r²SCAN predicts that Mo2Pt4NiSi5 (Pm) has an energy of formation of -0.48 eV/atom. GGA-PBEsol predicts that TaSe4 (P4/mcc) has a volume of 22.1 Å³/atom. MACE-MPA-0 (machine-learned potential) gives SrCaHfIrO6 (I-4) a volume of 12.9 Å³/atom. Experimentally, SiC (phase not stated) has an electron mass of 0.6 m_e. GGA-PBEsol predicts that 27R-SiC has a mean electron mass of 0.39 m_e. GGA-PBEsol predicts that B3AlP3As (P3m1) has a density of 3.359 g/cm³, a mean distance to the nearest neighbour of 2.031 Å, a lattice constant a of 3.363 Å, a lattice constant c of 11.47 Å and a mean distance from the B site to its 4 nearest neighbours of 2.039 Å. LDA predicts that Sr2HfSnO6 (C2/m) has a lowest optical phonon at the zone centre (negative if imaginary) of 73.49 cm⁻¹. LDA gives K4LiAlF8 (C2/m) a theoretical smallest direct gap of 5.467 eV. LDA gives MgZnSe2 (P3m1) (P3m1 order with 12% unlike pairs) an energy relative to the P3m1 order with 38% unlike pairs of -4.057 meV/atom. LDA predicts that LuNbP2I2 (Pm) has a mean electron mass of 0.91 m_e. r²SCAN gives Pd4Au3Ag2Sn3 (P-3m1) (under biaxial strain of +1.2% in the (11-20) plane) a strain normal to the (11-20) plane of -1.453 %. GGA-PBE predicts that C54 TiSi2 (Fddd) (+3% uniaxial strain along [001], other dimensions held) has a mean distance to the nearest neighbour of 2.593 Å, a shortest distance from Si to its first shell of neighbours of 2.583 Å and a longest distance from Si to its first shell of neighbours of 2.809 Å. r²SCAN predicts that ordered inverse spinel Mg2TiO4 (under biaxial strain of -1.5% in the (001) plane) has a mean electron mass of 3.17 m_e. LDA+SOC gives SnSiGe2 (P3m1) (under uniaxial strain of +1.5% in the [11-20] direction) a density of states within about 0.2 eV of the Fermi level of 0.066 states/eV per atom. GGA-PBE gives Sr2ZrSnO6 (I4/m) a volume of 13.9 Å³/atom. HSE predicts that ZrTi3O8 (P2/m) (-3% biaxial strain in the (010) plane, other dimensions held) has a theoretical smallest direct gap of 3.784 eV. r²SCAN predicts that Cd2STe (P3m1) (under biaxial strain of +1% in the (0001) plane) (remark: without LO-TO splitting) has a top optical phonon of 253 cm-1. r²SCAN gives Ca2SbTaO6 (I4/m) a mean electron mass of 0.56 m_e. LDA gives a sheet of PbI2 a theoretical smallest direct gap of 2.698 eV. GGA-PBE gives a nanosheet of In2SeS (remark: doubtful) an ionization energy of 6.23 eV. PET-OMAD-S (machine-learned potential) gives CdZnS2 (R3m) a volume of 21.9 Å³/atom. rev-vdW-DF2 predicts that FeNiSSe (Pmm2) (+2% biaxial strain parallel to (001), zero out-of-plane strain) has a mean distance to the nearest neighbour of 2.252 Å, a shortest distance from Fe to its first shell of neighbours of 2.216 Å and a longest distance from Fe to its first shell of neighbours of 2.655 Å. GGA-PBEsol predicts that Mg3Ag13 (P4mm) has a lattice constant a of 4.069 Å, a lattice constant c of 16.28 Å, a density of 9.091 g/cm³, a mean distance to the nearest neighbour of 2.861 Å, a shortest distance from Mg to its first shell of neighbours of 2.857 Å and a longest distance from Mg to its first shell of neighbours of 2.904 Å. GGA-PBE predicts that TiTaRu2 (P4/mmm) has a volume of 15.3 Å³/atom. GGA-PBE gives V2WTiO8 (Pm) a mean distance from the V site to its 6 nearest neighbours of 1.979 Å.